Q: What does BEEF-vdW give for D022 Mn3Ga (external pressure of 4 GPa)?
A: The total magnetic moment per atom is 1.31 μB per atom.
In the lab, Mn3Ga (D022, I4/mmm) at ambient pressure shows a saturation moment per atom of 0.26 μB.

Q: What does HSE06 give for monoclinic intermetallic Ni3CoSn3 [Cm]?
A: The total magnetic moment per atom is 0.29 μB per atom.

Q: What does PBEsol+SOC give for cubic intermetallic TmMg3 [Pm-3m]?
A: The total magnetic moment per atom is 0.27 μB per atom.

Task: estimate the r²SCAN result for monoclinic intermetallic Fe5Ni6Ga [C2/m].
Answer: total magnetic moment per atom 1.51 μB per atom

Q: What does BLYP give for Fe2WCSn [P4/mmm] (+2% biaxial strain in the (001) plane, other dimensions held)?
A: The total magnetic moment per atom is 0.74 μB per atom.

Task: estimate the r²SCAN result for monoclinic Sr2UCu2S5 (strontium uranium copper sulfide) [C2/m] (+2% axial strain in the [001] direction).
Answer: total magnetic moment per atom 0.20 μB per atom

Task: estimate the LDA result for tetragonal intermetallic Pt4Ni3Ga [I4/mmm].
Answer: total magnetic moment per atom 0.27 μB per atom

Q: What does HISS give for orthorhombic Hg2MnPN4 [Fmm2]?
A: The total magnetic moment per atom is 0.00 μB per atom.

Q: What does BEEF-vdW give for orthorhombic intermetallic MnFe3Co3Pt [Pmm2]?
A: The total magnetic moment per atom is 2.09 μB per atom.

Q: What does r2SCAN-L give for FeMnPt3Ni [P4mm] (remark: not the ground state)?
A: The total magnetic moment per atom is 1.40 μB per atom.

Task: estimate the PBEsol+SOC result for tetragonal K2BaIrO4 (potassium barium iridium oxide) [I-4m2] (-2% (001) biaxial strain).
Answer: total magnetic moment per atom 0.00 μB per atom

Task: estimate the r²SCAN result for orthorhombic intermetallic TaMnIrNi [Pmmm].
Answer: total magnetic moment per atom 0.70 μB per atom

Q: What does SOGGA give for monoclinic intermetallic Pt3Co4Ni [Pm]?
A: The total magnetic moment per atom is 1.10 μB per atom.

Task: estimate the SCAN result for trigonal intermetallic Fe5Pb [P-3m1].
Answer: total magnetic moment per atom 2.24 μB per atom

Task: estimate the PBEsol result for rhombohedral ScCr2AlO6 (scandium chromium aluminum oxide) [R3].
Answer: total magnetic moment per atom 0.60 μB per atom

Task: estimate the HSEsol result for orthorhombic AgFeSnSe4 (silver iron tin selenide) [Imma] ((001) biaxial strain, ε∥ = +2%, ε⊥ = 0).
Answer: total magnetic moment per atom 0.14 μB per atom

Q: What does LDA give for Fe7Cr6 [R-3m]?
A: The total magnetic moment per atom is 0.17 μB per atom.

Task: estimate the HSE06 result for tetragonal Sr2RuMnO6 (strontium ruthenium manganese oxide) [P4/mcc].
Answer: total magnetic moment per atom 0.58 μB per atom

Task: estimate the mTASK result for monoclinic MgMnMo2O8 (magnesium manganese molybdenum oxide) [P2] (+1% (010) biaxial strain).
Answer: total magnetic moment per atom 0.42 μB per atom

Task: estimate the r2SCAN+rVV10 result for FeSn2 [I4/mcm].
Answer: total magnetic moment per atom 0.64 μB per atom

Q: What does HSE06 give for monoclinic Cr2Cu2SbS6 [C2/m] (120° spin-spiral state)?
A: The total magnetic moment per atom is 0.00 μB per atom.

Task: estimate the r²SCAN result for Ca2CoNi3 [C2/m] (+2.4% uniaxial strain along [010]).
Answer: total magnetic moment per atom 0.00 μB per atom

Task: estimate the r2SCAN+rVV10 result for monoclinic Mn2GeCl6 [C2/m] (fixed Mn2GeBr6 cell).
Answer: total magnetic moment per atom 1.11 μB per atom

Task: estimate the LDA result for tetragonal intermetallic Ta2Mn3Al [P4/mmm] (-2.4% (110) biaxial strain).
Answer: total magnetic moment per atom 0.25 μB per atom